Q: What does HSE06 give for an Y(Zr)-Hᵢ pair in m-zirconium dioxide (charge -1, spin 1/2, about C1 symmetry) (remark: this charge is never the stable one)?
A: The total hydrogen spin population is 0.01 electrons, the total oxygen spin population is 0.30 electrons, the total yttrium spin population is 0.00 electrons and the total zirconium spin population is 0.69 electrons.